Calculated properties

Crystal	System	Functional	Remark	Log10 of the reaction probability per collision from the gas (300 °C, if the layer doesn't block it)
reaction Ru(CH2CHCHCH2)(PhEt)* → Ru(CH2CHCHCH2)* + PhEt* on Ru(0001) precovered with 0.6 PhEt per nm²	1.59 nm² cell, PhEt: ethylbenzene	harmonic transition-state theory on RPBE//rev-vdW-DF2	may be too fast, as any rise to the separated fragments isn't counted	-1.8